formula & symmetry & case & theory & remark & surface energy [J m-2] \\
\hline
sodium lanthanum titanate & Pmc21, orthorhombic & (011) slab & r2SCAN & - & 1.1 \\
cobalt mononitride & P42/mnm, tetragonal & (301) slab & r2SCAN & - & 1.3 \\
N8Si3Ta4 & P63/mmc, hexagonal & (0001) slab & r2SCAN & - & 1.9 \\
Ag2Al7Y3 & R-3m, rhombohedral & (01-12) slab & r2SCAN & - & 1.3 \\
Sr9Bi2Te6 & P-3m1 & (0001) surface & r2SCAN+rVV10 & - & 0.3 \\
AsIrSe & Pmn21, orthorhombic & (011) slab & r2SCAN+rVV10 & may be polar & 1.8 \\
CuHf3InIr2Sb2 & Imm2, orthorhombic & (031) slab & r2SCAN & may be polar & 1.7 \\
LiC32O4N2H33 & P1, triclinic & (010) slab & r2SCAN+D4 & - & 0.1 \\